{"formula": "bare Co(0001)", "case": "surface Co atom (bonded to 9 Co, and to Mg of the adsorbate; level with the adsorbate-free surface's top heavy atom; one of 3 alike) beside reacted MgCp2 (split into C5H5Mg (on Co) and C5H5 (on Co)), coverage 1.19 per nm²", "xc": "PBEsol ΔSCF on r²SCAN+rVV10 geometries", "remark": "its lab check passed, but had no case like this; other products may be lower; about the mean of a spin-split line", "binding energy offset of the cobalt 2p3/2 photoemission peak from the substrate's own peak [eV]": -0.13}
{"formula": "clean Si-Co-Si trilayer-terminated CoSi2(111)", "case": "surface Co atom (bonded to 6 Si, and to C and Al of the adsorbate; level with the adsorbate-free surface's top heavy atom) beside intact adsorbed AlEt3, coverage 0.91 per nm²", "xc": "RPBE ΔSCF on r²SCAN+rVV10 geometries", "remark": "its lab check passed, but had no case like this; at best metastable, as a reacted form is lower", "binding energy offset of the cobalt 2p3/2 photoemission peak from the substrate's own peak [eV]": -0.11}